Cs2V2Br5Cl [Amm2] | DFT (PBEsol) (remark: not the ground state; without LO-TO splitting) | highest Γ-point phonon frequency 301 cm⁻¹
Cd3BiClI2 [Pm] | MACE-MPA-0 (machine-learned potential) (remark: doubtful: it relaxed to a cell whose proportions differ from the given one's by over 8%; without LO-TO splitting) | highest Γ-point phonon frequency 151 cm⁻¹
CdNa2SiSe4 [No. 121] | MACE-MPA-0 (machine-learned potential) (remark: without LO-TO splitting) | highest Γ-point phonon frequency 385 cm⁻¹
NaVCl3 [P63/mmc] | DFT (PBEsol) (remark: not the ground state; doubtful: it relaxed to a cell whose proportions differ from the given one's by over 8%; without LO-TO splitting) | highest Γ-point phonon frequency 350 cm⁻¹
FeCo2Zn [Fm-3m] | DFT (r2SCAN) (remark: without LO-TO splitting) | highest Γ-point phonon frequency 273 cm⁻¹
Zn3SeTe2 [I-4m2] | DFT (PBEsol) (remark: without LO-TO splitting) | highest Γ-point phonon frequency 207 cm⁻¹
ordered Rb2NaP0.5As0.5 [No. 187] | hybrid DFT (HSE06) (remark: without LO-TO splitting) | highest Γ-point phonon frequency 161 cm⁻¹
InPdCoSc [No. 216] | DFT (r2SCAN) (remark: without LO-TO splitting) | highest Γ-point phonon frequency 236 cm⁻¹
ZrAuCuIn [F-43m] | HSE03 (remark: without LO-TO splitting) | highest Γ-point phonon frequency 160 cm⁻¹
ordered RhCd0.5Hg1.5 [No. 65], +3% [010] uniaxial strain, lateral dimensions fixed | DFT (r2SCAN) (remark: without LO-TO splitting) | highest Γ-point phonon frequency 152 cm⁻¹
CuSr2O2Cl [No. 166] | DFT (PBEsol) (remark: without LO-TO splitting) | highest Γ-point phonon frequency 651 cm⁻¹
NiV4 [No. 12] | MACE-MPA-0 (machine-learned potential) (remark: without LO-TO splitting) | highest Γ-point phonon frequency 239 cm⁻¹